Relaxed structures from a DFT study of Al(CH3CH(CH2)CH3)3 adsorbed on Al-terminated θ-CuAl2(001) precovered with 1.1 iPr-amd per nm²

They can include metastable forms and reference structures, such as a clean host or a free molecule. Learned potentials proposed many of the starting structures, and made any amorphous part.

A slab (Al81C28Cu30H61N4), relaxed in rev-vdW-DF2 with the first 60 atoms held:
204
Lattice="13.5152 0 0 0 13.5152 0 0 0 30" pbc="T T F"
Al 2.275 0.068 6
Al 5.474 0.428 6
Al 13.447 2.275 6
Al 3.131 2.635 6
Al 7.681 2.771 6
Al 10.88 3.131 6
Al 5.338 4.978 6
Al 8.537 5.338 6
Al 13.087 5.474 6
Al 2.771 5.834 6
Al 10.744 7.681 6
Al 0.428 8.041 6
Al 4.978 8.177 6
Al 8.177 8.537 6
Al 2.635 10.384 6
Al 5.834 10.744 6
Al 10.384 10.88 6
Al 0.068 11.24 6
Al 8.041 13.087 6
Al 11.24 13.447 6
Cu 0 0 7.218
Cu 9.461 1.352 7.218
Cu 5.406 2.703 7.218
Cu 1.352 4.055 7.218
Cu 10.812 5.406 7.218
Cu 6.758 6.758 7.218
Cu 2.703 8.109 7.218
Cu 12.164 9.461 7.218
Cu 8.109 10.812 7.218
Cu 4.055 12.164 7.218
Al 3.987 0.924 8.435
Al 7.186 1.284 8.435
Al 11.736 1.419 8.435
Al 1.419 1.779 8.435
Al 9.393 3.627 8.435
Al 12.591 3.987 8.435
Al 3.627 4.122 8.435
Al 6.826 4.482 8.435
Al 1.284 6.33 8.435
Al 4.482 6.69 8.435
Al 9.033 6.826 8.435
Al 12.232 7.186 8.435
Al 6.69 9.033 8.435
Al 9.889 9.393 8.435
Al 0.924 9.529 8.435
Al 4.122 9.889 8.435
Al 12.096 11.736 8.435
Al 1.779 12.096 8.435
Al 6.33 12.232 8.435
Al 9.529 12.591 8.435
Cu 0 0 9.653
Cu 9.461 1.352 9.653
Cu 5.406 2.703 9.653
Cu 1.352 4.055 9.653
Cu 10.812 5.406 9.653
Cu 6.758 6.758 9.653
Cu 2.703 8.109 9.653
Cu 12.164 9.461 9.653
Cu 8.109 10.812 9.653
Cu 4.055 12.164 9.653
Al 11.245 13.403 10.742
Al 2.295 0.051 10.793
Al 5.471 0.412 10.813
Al 13.405 2.277 10.843
Al 3.142 2.582 10.757
Al 7.716 2.806 10.787
Al 5.35 4.973 10.84
Al 2.776 5.832 10.823
Al 10.748 7.653 10.826
Al 4.993 8.21 10.791
Al 8.216 8.517 10.781
Al 2.574 10.387 10.761
Al 10.392 10.856 10.813
Al 0.046 11.216 10.838
Al 8.017 13.078 10.802
Al 10.829 3.151 10.945
Al 8.565 5.362 10.876
Al 13.041 5.444 10.909
Al 0.382 8.023 10.883
Al 5.853 10.779 10.864
Cu 9.457 1.315 12.115
Cu 5.395 2.661 12.135
Cu 1.376 3.987 12.096
Cu 6.805 6.726 12.143
Cu 12.177 9.477 12.148
Cu 4.077 12.164 12.115
Cu 0.036 13.452 12.13
Cu 10.749 5.35 12.213
Cu 2.597 8.128 12.168
Cu 8.066 10.876 12.201
Al 7.168 1.085 12.957
Al 11.76 1.335 13.032
Al 1.722 1.657 12.963
Al 3.654 4.179 13.044
Al 7.042 4.347 13.002
Al 6.65 9.004 13.049
Al 9.765 9.226 13.003
Al 4.139 9.856 13
Al 1.785 11.896 12.999
Al 9.834 12.494 12.971
Al 1.153 6.301 13.07
Al 4.476 6.677 13.063
Al 12.644 3.827 13.244
Al 11.808 7.366 13.331
Al 4.284 0.759 13.411
Al 12.385 11.592 13.431
Al 0.816 9.402 13.536
Al 6.196 12.12 13.481
Al 9.544 3.418 13.574
Al 8.96 6.615 13.57
Al 12.869 5.71 15.008
H 3.601 2.386 15.121
H 3.079 8.226 15.188
N 4.533 0.586 15.34
H 11.844 13.254 15.277
H 7.297 1.865 15.376
H 7.254 10.681 15.409
N 12.55 11.342 15.363
N 5.842 12.16 15.421
C 9.946 3.1 15.548
N 0.544 9.523 15.49
H 10.579 2.191 15.611
H 7.727 5.807 15.635
C 8.674 6.375 15.561
H 1.88 7.031 15.725
H 1.945 0.619 15.826
H 5.02 9.586 15.77
H 9.872 11.833 15.754
H 10.607 3.928 15.865
H 7.97 8.38 15.941
H 10.469 8.531 15.858
H 8.589 0.842 16.025
C 3.805 1.719 15.986
H 9.461 5.709 15.957
C 2.446 7.922 16.035
C 13.142 10.356 16.046
C 5.105 13.103 16.035
H 3.002 10.608 16.134
C 11.918 12.491 16.081
C 6.556 11.081 16.172
C 7.952 1.709 16.253
C 2.41 1.354 16.501
H 1.777 2.254 16.501
H 5.528 2.961 16.465
C 8.791 2.951 16.549
H 8.128 3.832 16.467
C 8.573 7.61 16.466
C 1.537 9.045 16.503
C 5.67 9.911 16.594
C 10.487 12.28 16.552
C 9.935 8.226 16.775
H 0.331 13.164 16.83
H 10.059 13.259 16.812
C 4.604 2.606 16.943
H 12.95 3.109 16.866
H 3.11 7.63 16.864
H 6.3 9.059 16.878
C 13.032 5.873 16.997
C 2.373 10.248 16.963
H 7.299 1.449 17.1
H 1.354 4.713 17.051
H 3.991 3.491 17.18
H 13.378 6.906 17.179
H 7.909 12.496 17.156
C 12.799 13.135 17.156
H 12.466 0.657 17.312
H 10.572 7.497 17.304
H 1.745 11.09 17.285
C 7.444 11.522 17.344
H 0.993 8.646 17.373
H 9.833 9.113 17.422
H 10.4 11.646 17.444
H 2.399 0.948 17.524
H 12.027 5.809 17.456
C 12.762 10.12 17.498
H 5.049 10.155 17.463
H 8.243 10.777 17.466
C 4.917 13.05 17.535
H 6.855 6.851 17.595
H 12.597 9.044 17.647
C 0.455 4.863 17.684
H 11.832 10.627 17.744
H 4.011 0.058 17.837
C 13.269 3.512 17.841
C 7.865 7.25 17.78
H 3.023 9.964 17.804
H 4.863 2.12 17.893
H 4.839 12.017 17.882
C 9.317 2.91 17.991
H 5.768 0.001 18.052
H 9.99 2.048 18.138
H 12.745 12.623 18.126
H 9.889 3.821 18.226
H 0.011 10.446 18.215
H 0.406 2.77 18.328
H 8.438 6.469 18.309
H 6.901 11.568 18.297
H 12.365 3.626 18.462
H 7.777 8.117 18.457
H 8.492 2.827 18.719
H 1.475 6.334 18.941
C 0.937 5.379 19.045
H 1.614 4.659 19.534
H 0.079 5.548 19.717

A slab (Al81C28Cu30H61N4), relaxed in rev-vdW-DF2 with the first 60 atoms held:
204
Lattice="13.5152 0 0 0 13.5152 0 0 0 30" pbc="T T F"
Al 2.275 0.068 6
Al 5.474 0.428 6
Al 13.447 2.275 6
Al 3.131 2.635 6
Al 7.681 2.771 6
Al 10.88 3.131 6
Al 5.338 4.978 6
Al 8.537 5.338 6
Al 13.087 5.474 6
Al 2.771 5.834 6
Al 10.744 7.681 6
Al 0.428 8.041 6
Al 4.978 8.177 6
Al 8.177 8.537 6
Al 2.635 10.384 6
Al 5.834 10.744 6
Al 10.384 10.88 6
Al 0.068 11.24 6
Al 8.041 13.087 6
Al 11.24 13.447 6
Cu 0 0 7.218
Cu 9.461 1.352 7.218
Cu 5.406 2.703 7.218
Cu 1.352 4.055 7.218
Cu 10.812 5.406 7.218
Cu 6.758 6.758 7.218
Cu 2.703 8.109 7.218
Cu 12.164 9.461 7.218
Cu 8.109 10.812 7.218
Cu 4.055 12.164 7.218
Al 3.987 0.924 8.435
Al 7.186 1.284 8.435
Al 11.736 1.419 8.435
Al 1.419 1.779 8.435
Al 9.393 3.627 8.435
Al 12.591 3.987 8.435
Al 3.627 4.122 8.435
Al 6.826 4.482 8.435
Al 1.284 6.33 8.435
Al 4.482 6.69 8.435
Al 9.033 6.826 8.435
Al 12.232 7.186 8.435
Al 6.69 9.033 8.435
Al 9.889 9.393 8.435
Al 0.924 9.529 8.435
Al 4.122 9.889 8.435
Al 12.096 11.736 8.435
Al 1.779 12.096 8.435
Al 6.33 12.232 8.435
Al 9.529 12.591 8.435
Cu 0 0 9.653
Cu 9.461 1.352 9.653
Cu 5.406 2.703 9.653
Cu 1.352 4.055 9.653
Cu 10.812 5.406 9.653
Cu 6.758 6.758 9.653
Cu 2.703 8.109 9.653
Cu 12.164 9.461 9.653
Cu 8.109 10.812 9.653
Cu 4.055 12.164 9.653
Al 2.294 0.057 10.848
Al 5.51 0.421 10.821
Al 13.428 2.28 10.8
Al 3.129 2.617 10.783
Al 7.695 2.783 10.814
Al 10.894 3.124 10.803
Al 5.29 5 10.787
Al 8.537 5.337 10.799
Al 13.078 5.525 10.779
Al 10.737 7.694 10.829
Al 0.414 8.046 10.776
Al 4.964 8.221 10.784
Al 8.194 8.55 10.826
Al 5.827 10.734 10.786
Al 0.133 11.227 10.759
Al 8.039 13.081 10.85
Al 11.245 13.4 10.792
Al 2.741 5.859 10.853
Al 2.66 10.396 10.871
Al 10.377 10.852 10.852
Cu 9.465 1.345 12.122
Cu 5.429 2.725 12.099
Cu 1.331 4.124 12.131
Cu 10.825 5.449 12.127
Cu 6.724 6.808 12.123
Cu 2.695 8.15 12.147
Cu 12.137 9.448 12.105
Cu 4.064 12.171 12.133
Cu 0.074 13.512 12.138
Cu 8.148 10.77 12.193
Al 1.528 1.836 13.005
Al 12.557 3.915 13.027
Al 6.9 4.497 13.023
Al 0.968 6.474 13.004
Al 4.434 6.64 13.041
Al 9.031 6.985 12.977
Al 6.376 9.149 13.031
Al 0.901 9.661 12.987
Al 9.68 12.573 13.04
Al 4.005 0.972 13.082
Al 7.175 1.254 13.148
Al 11.752 1.416 13.081
Al 9.373 3.646 13.07
Al 3.635 4.143 13.084
Al 12.183 11.729 13.074
Al 6.332 12.216 13.116
Al 1.863 12.177 13.321
Al 11.964 7.356 13.426
Al 9.996 9.486 13.394
Al 3.847 10.067 13.465
H 0.972 0.373 15.024
H 11.938 5.47 14.993
H 4.089 8.323 15.182
H 8.986 11.037 15.234
N 11.454 7.426 15.308
N 10.221 9.41 15.341
N 3.236 10.174 15.326
N 2.073 12.192 15.258
H 5.657 3.384 15.365
H 6.169 5.813 15.404
H 9.267 2.052 15.63
H 1.658 8.03 15.703
C 11.702 6.077 15.894
C 2.529 11.134 15.945
C 1.288 13.282 15.896
H 9.551 5.731 15.954
C 10.774 8.368 15.984
C 3.622 8.903 16.006
C 9.421 10.438 16.06
H 13.124 11.909 16.059
H 2.972 1.109 16.188
H 0.317 6.317 16.217
H 7.724 9.086 16.234
H 10.865 12.044 16.186
H 9.314 0.457 16.342
H 10.546 4.314 16.333
H 12.725 0.092 16.377
Al 6.919 1.417 16.426
C 5.96 3.177 16.412
C 8.927 1.479 16.517
H 7.802 4.299 16.517
C 10.46 5.399 16.48
C 6.207 5.718 16.502
C 2.45 8.036 16.469
C 13.486 12.831 16.538
H 11.497 2.369 16.631
H 2.798 6.998 16.599
H 6.407 12.409 16.644
H 5.437 9.834 16.724
C 2.106 0.733 16.754
C 12.955 5.943 16.762
C 8.199 9.896 16.81
H 4.908 13.313 16.802
C 6.781 4.371 16.94
H 5.177 5.835 16.88
H 6.817 6.556 16.885
H 7.469 10.712 16.909
C 10.26 11.431 16.867
H 1.475 1.597 17.021
H 5.004 3.102 16.97
H 13.123 4.876 16.979
C 4.732 9.058 17.046
H 5.279 8.111 17.141
C 5.969 13.308 17.117
H 2.014 8.361 17.424
C 2.145 10.973 17.396
H 9.593 12.103 17.428
C 10.59 8.206 17.476
H 1.146 10.513 17.454
C 11.156 2.023 17.621
H 10.329 5.573 17.558
H 10.942 10.957 17.586
H 0.042 12.656 17.622
H 2.476 0.289 17.689
H 11.498 0.985 17.745
H 12.894 6.472 17.724
H 9.644 7.689 17.69
C 9.629 2.079 17.757
H 9.336 3.141 17.831
H 8.414 9.531 17.823
H 11.402 7.619 17.908
H 2.843 10.339 17.938
H 2.094 11.937 17.906
H 10.559 9.17 17.986
H 4.367 9.321 18.048
H 11.658 2.632 18.393
C 6.895 4.359 18.467
C 6.046 13.18 18.656
H 7.331 3.426 18.849
H 7.524 5.191 18.826
H 6.009 10.995 18.764
H 5.897 4.473 18.923
H 4.413 11.765 18.919
H 9.47 0.327 19.045
H 5.741 1.811 19.045
H 7.11 13.202 18.951
H 4.267 0.835 19.104
C 9.237 1.405 19.075
C 5.478 11.86 19.185
H 8.166 1.508 19.297
C 5.341 0.834 19.353
H 9.793 1.839 19.922
H 5.557 11.804 20.284
H 5.432 0.763 20.448

A slab (Al81C28Cu30H61N4), relaxed in rev-vdW-DF2 with the first 60 atoms held:
204
Lattice="13.5152 0 0 0 13.5152 0 0 0 30" pbc="T T F"
Al 2.275 0.068 6
Al 5.474 0.428 6
Al 13.447 2.275 6
Al 3.131 2.635 6
Al 7.681 2.771 6
Al 10.88 3.131 6
Al 5.338 4.978 6
Al 8.537 5.338 6
Al 13.087 5.474 6
Al 2.771 5.834 6
Al 10.744 7.681 6
Al 0.428 8.041 6
Al 4.978 8.177 6
Al 8.177 8.537 6
Al 2.635 10.384 6
Al 5.834 10.744 6
Al 10.384 10.88 6
Al 0.068 11.24 6
Al 8.041 13.087 6
Al 11.24 13.447 6
Cu 0 0 7.218
Cu 9.461 1.352 7.218
Cu 5.406 2.703 7.218
Cu 1.352 4.055 7.218
Cu 10.812 5.406 7.218
Cu 6.758 6.758 7.218
Cu 2.703 8.109 7.218
Cu 12.164 9.461 7.218
Cu 8.109 10.812 7.218
Cu 4.055 12.164 7.218
Al 3.987 0.924 8.435
Al 7.186 1.284 8.435
Al 11.736 1.419 8.435
Al 1.419 1.779 8.435
Al 9.393 3.627 8.435
Al 12.591 3.987 8.435
Al 3.627 4.122 8.435
Al 6.826 4.482 8.435
Al 1.284 6.33 8.435
Al 4.482 6.69 8.435
Al 9.033 6.826 8.435
Al 12.232 7.186 8.435
Al 6.69 9.033 8.435
Al 9.889 9.393 8.435
Al 0.924 9.529 8.435
Al 4.122 9.889 8.435
Al 12.096 11.736 8.435
Al 1.779 12.096 8.435
Al 6.33 12.232 8.435
Al 9.529 12.591 8.435
Cu 0 0 9.653
Cu 9.461 1.352 9.653
Cu 5.406 2.703 9.653
Cu 1.352 4.055 9.653
Cu 10.812 5.406 9.653
Cu 6.758 6.758 9.653
Cu 2.703 8.109 9.653
Cu 12.164 9.461 9.653
Cu 8.109 10.812 9.653
Cu 4.055 12.164 9.653
Al 8.543 5.284 10.736
Al 2.293 0.105 10.782
Al 5.526 0.403 10.781
Al 13.374 2.284 10.761
Al 7.69 2.731 10.802
Al 5.319 4.972 10.833
Al 13.1 5.458 10.799
Al 2.771 5.824 10.829
Al 10.703 7.698 10.824
Al 0.432 7.987 10.764
Al 5.007 8.198 10.774
Al 2.635 10.377 10.835
Al 0.063 11.238 10.82
Al 3.157 2.673 10.864
Al 10.839 3.11 10.852
Al 8.12 8.572 10.926
Al 5.853 10.759 10.864
Al 10.335 10.857 10.92
Al 8.068 13.056 10.855
Al 11.198 13.426 10.886
Cu 1.373 4.059 12.114
Cu 10.829 5.343 12.137
Cu 6.77 6.702 12.123
Cu 2.675 8.072 12.133
Cu 12.176 9.398 12.095
Cu 4.094 12.122 12.129
Cu 13.428 0.02 12.15
Cu 9.48 1.351 12.18
Cu 5.373 2.77 12.203
Cu 8.021 10.769 12.204
Al 3.955 0.886 13.04
Al 7.061 1.129 13.03
Al 1.452 1.751 12.98
Al 12.593 3.798 13.005
Al 7.212 4.345 12.971
Al 4.474 6.556 12.996
Al 9.09 6.856 12.953
Al 12.498 7.07 12.979
Al 0.935 9.583 13.049
Al 4.349 9.73 12.988
Al 1.774 12.074 13.048
Al 12.002 11.707 13.086
Al 9.936 9.345 13.291
Al 1.55 6.174 13.403
Al 9.035 12.753 13.414
Al 11.671 1.263 13.515
Al 9.743 3.455 13.531
Al 3.515 4.05 13.455
Al 6.864 8.805 13.578
Al 6.211 12.029 13.58
H 0.557 0.191 15.137
H 0.878 7.779 15.135
Al 10.263 11.21 15.085
H 9.035 5.853 15.199
N 1.831 5.989 15.323
H 4.548 2.567 15.371
N 3.15 4.057 15.392
N 11.45 1.299 15.462
N 9.921 3.12 15.474
H 5.216 6.667 15.55
H 4.75 11.322 15.522
C 5.764 11.766 15.539
C 7.249 8.616 15.565
H 2.232 1.562 15.716
H 7.232 4.292 15.73
H 7.969 7.793 15.711
H 12.971 12.436 15.706
H 7.813 9.534 15.822
H 10.675 5.662 15.874
H 6.428 10.989 15.949
H 5.311 0.316 15.996
C 2.407 4.99 16.012
C 1.142 7.129 15.993
C 13.478 13.368 15.998
H 7.789 0.146 16.067
C 10.497 2.059 16.057
H 0.276 2.623 16.102
C 3.844 2.961 16.131
C 9.606 5.519 16.081
H 12.922 5.821 16.242
H 5.237 9.081 16.241
H 2.942 8.3 16.318
C 9.28 4.072 16.43
H 12.565 7.553 16.39
C 12.492 0.908 16.467
C 2.937 1.798 16.521
C 5.583 6.985 16.543
C 6.079 8.428 16.545
C 5.763 12.956 16.507
H 7.52 2.799 16.634
C 7.781 3.864 16.584
C 13.302 6.775 16.636
H 3.541 0.902 16.704
H 6.408 6.309 16.819
H 10.117 8.549 16.766
H 0.658 13.136 16.821
C 13.206 2.188 16.927
H 9.316 6.17 16.92
C 2.034 8.011 16.868
H 12.249 9.835 16.924
C 7.175 13.355 16.93
H 5.222 4.33 17.134
H 1.484 8.932 17.118
C 10.624 11.265 17.054
H 11.177 12.202 17.237
H 11.992 0.473 17.344
H 12.488 2.954 17.257
C 4.72 3.373 17.319
H 4.764 6.84 17.266
H 2.377 2.002 17.442
H 9.752 3.906 17.409
H 7.684 12.505 17.415
C 10.075 1.676 17.473
H 5.487 2.6 17.464
H 7.428 4.356 17.502
C 2.21 4.924 17.51
H 3.9 12.345 17.49
H 10.099 0.584 17.569
C 11.422 10.077 17.623
H 9.67 11.363 17.605
H 7.149 0.669 17.657
H 9.05 1.993 17.675
H 13.346 6.711 17.735
C 10.524 8.846 17.746
H 0.364 1.971 17.768
H 2.126 3.888 17.845
H 1.303 5.447 17.81
H 2.33 7.534 17.813
C 4.931 12.63 17.756
H 3.059 5.382 18.036
C 6.48 8.82 17.973
H 6.856 9.854 18.014
H 11.063 7.987 18.173
H 10.717 2.101 18.26
H 4.161 3.444 18.26
H 7.283 8.159 18.34
H 5.379 11.778 18.293
H 9.667 9.069 18.405
H 4.884 13.482 18.457
H 5.628 8.739 18.67
H 12.73 11.288 18.89
C 12.055 10.422 18.976
H 12.637 9.575 19.377
H 11.274 10.675 19.712

A slab (Al81C28Cu30H61N4), relaxed in rev-vdW-DF2 with the first 60 atoms held:
204
Lattice="13.5152 0 0 0 13.5152 0 0 0 30" pbc="T T F"
Al 2.275 0.068 6
Al 5.474 0.428 6
Al 13.447 2.275 6
Al 3.131 2.635 6
Al 7.681 2.771 6
Al 10.88 3.131 6
Al 5.338 4.978 6
Al 8.537 5.338 6
Al 13.087 5.474 6
Al 2.771 5.834 6
Al 10.744 7.681 6
Al 0.428 8.041 6
Al 4.978 8.177 6
Al 8.177 8.537 6
Al 2.635 10.384 6
Al 5.834 10.744 6
Al 10.384 10.88 6
Al 0.068 11.24 6
Al 8.041 13.087 6
Al 11.24 13.447 6
Cu 0 0 7.218
Cu 9.461 1.352 7.218
Cu 5.406 2.703 7.218
Cu 1.352 4.055 7.218
Cu 10.812 5.406 7.218
Cu 6.758 6.758 7.218
Cu 2.703 8.109 7.218
Cu 12.164 9.461 7.218
Cu 8.109 10.812 7.218
Cu 4.055 12.164 7.218
Al 3.987 0.924 8.435
Al 7.186 1.284 8.435
Al 11.736 1.419 8.435
Al 1.419 1.779 8.435
Al 9.393 3.627 8.435
Al 12.591 3.987 8.435
Al 3.627 4.122 8.435
Al 6.826 4.482 8.435
Al 1.284 6.33 8.435
Al 4.482 6.69 8.435
Al 9.033 6.826 8.435
Al 12.232 7.186 8.435
Al 6.69 9.033 8.435
Al 9.889 9.393 8.435
Al 0.924 9.529 8.435
Al 4.122 9.889 8.435
Al 12.096 11.736 8.435
Al 1.779 12.096 8.435
Al 6.33 12.232 8.435
Al 9.529 12.591 8.435
Cu 0 0 9.653
Cu 9.461 1.352 9.653
Cu 5.406 2.703 9.653
Cu 1.352 4.055 9.653
Cu 10.812 5.406 9.653
Cu 6.758 6.758 9.653
Cu 2.703 8.109 9.653
Cu 12.164 9.461 9.653
Cu 8.109 10.812 9.653
Cu 4.055 12.164 9.653
Al 2.288 0.091 10.791
Al 5.48 0.399 10.777
Al 13.426 2.304 10.806
Al 3.123 2.632 10.818
Al 7.679 2.755 10.827
Al 10.891 3.13 10.792
Al 5.285 5.001 10.782
Al 8.538 5.322 10.819
Al 13.075 5.496 10.785
Al 10.733 7.661 10.833
Al 0.405 8.021 10.782
Al 4.978 8.214 10.785
Al 8.203 8.512 10.766
Al 5.817 10.74 10.85
Al 10.382 10.857 10.82
Al 0.097 11.23 10.785
Al 8.004 13.072 10.788
Al 11.227 13.403 10.801
Al 2.739 5.87 10.89
Al 2.654 10.376 10.861
Cu 13.492 0.028 12.115
Cu 9.425 1.297 12.131
Cu 5.391 2.669 12.119
Cu 10.773 5.41 12.117
Cu 6.801 6.723 12.121
Cu 8.056 10.828 12.132
Cu 4.05 12.129 12.12
Cu 1.349 4.096 12.153
Cu 2.686 8.146 12.194
Cu 12.118 9.382 12.152
Al 7.064 0.98 13.001
Al 11.732 1.527 13.022
Al 1.496 1.774 13.039
Al 6.874 4.406 12.988
Al 0.903 6.463 13.037
Al 6.579 9.005 12.985
Al 9.745 9.222 12.972
Al 0.889 9.649 13.008
Al 9.627 12.518 13.033
Al 3.97 0.886 13.084
Al 9.367 3.577 13.057
Al 12.572 4.02 13.108
Al 3.677 4.223 13.065
Al 4.507 6.726 13.107
Al 12.119 11.699 13.095
Al 1.753 12.134 13.082
Al 8.978 6.643 13.373
Al 4.068 9.948 13.376
Al 6.156 11.971 13.418
Al 11.805 7.194 13.49
H 7.312 5.557 15.121
H 7.874 12.444 15.119
H 12.996 8.48 15.248
H 2.381 9.158 15.209
N 9.12 6.473 15.318
N 4.124 10.22 15.324
N 6.073 11.506 15.32
H 2.87 3.269 15.389
N 11.265 7.393 15.378
H 1.263 1.429 15.716
H 0.504 3.013 15.928
H 11.11 2.023 15.959
C 7.932 5.875 15.983
C 10.142 7.01 16.008
C 3.025 9.516 16.037
H 11.132 9.979 16.038
H 8.298 10.151 16.036
C 5.147 10.792 15.981
C 7.282 12.071 15.982
H 8.795 3.887 16.075
H 4.151 7.665 16.139
H 6.871 7.763 16.149
C 12.327 8.168 16.077
H 6.421 0.532 16.191
H 10.127 0.561 16.212
H 1.701 11.225 16.17
H 3.698 1.075 16.291
H 0.172 6.511 16.344
H 11.885 0.478 16.394
C 1.224 2.313 16.397
C 2.614 2.965 16.432
C 11 1.121 16.584
C 8.233 4.571 16.731
C 7.018 6.845 16.741
C 11.865 9.494 16.7
C 8.218 11.06 16.656
H 9.224 11.502 16.724
H 4.709 2.464 16.761
C 3.441 8.228 16.764
H 12.726 10.174 16.785
C 2.135 10.468 16.843
C 6.995 13.335 16.803
C 3.714 2.005 16.884
H 1.841 4.947 16.912
H 6.032 6.369 16.868
H 2.558 7.589 16.907
H 7.284 4.076 16.996
C 13.205 7.28 16.967
H 7.946 0.302 17.081
H 3.586 4.76 17.215
C 2.612 4.246 17.267
H 1.309 9.907 17.304
H 0.476 7.882 17.445
C 9.968 7.271 17.488
C 5.327 10.548 17.464
H 9.403 8.207 17.624
H 5.923 9.633 17.606
H 2.656 11.001 17.649
H 8.81 4.704 17.657
H 7.381 7.123 17.74
H 3.897 8.39 17.749
H 11.423 9.395 17.7
H 7.914 10.772 17.671
H 6.431 13.151 17.728
H 12.653 6.762 17.762
H 3.598 1.733 17.946
Al 0.354 1.597 18.03
H 12.015 3.328 18
H 9.402 6.471 17.968
H 10.917 7.373 18.012
H 4.378 10.402 17.978
H 5.852 11.371 17.95
C 10.886 1.476 18.067
H 9.952 2.06 18.198
H 2.406 4.024 18.331
H 2.156 13.377 18.441
C 12.084 2.347 18.509
H 9.865 13.139 18.616
H 0.579 12.67 18.764
H 11.632 13.068 18.786
C 10.752 0.206 18.912
C 1.2 0.051 18.963
H 12.009 2.558 19.592
H 10.664 0.441 19.983
H 3.222 1.445 20.255
C 1.462 0.16 20.478
H 1.703 2.328 20.545
C 2.272 1.416 20.809
H 2.068 12.803 20.794
H 13.05 0.999 21.065
H 13.096 12.739 21.08
C 0.169 0.129 21.295
H 2.504 1.479 21.884
H 0.383 0.147 22.375
